When AlN(0001) (0.75 ML OH and 0.25 ML H₂O filling the Al top sites) + 4.0 HCl adsorbed per nm² (in-plane supercell area: 1.00 nm2) is calculated with r2SCAN+rVV10 (remark: a rebuilt layer, which a real surface needn't reach; from a provisional projection; the polar slab has an unscreened field; the starting surface has a lower form), the average Cl–Al ICOHP of added Cl bonded to 1 Al is -6.73 eV and the ⟨ICOBI⟩(Cl–Al), added Cl, CN_Al = 1 is 0.78.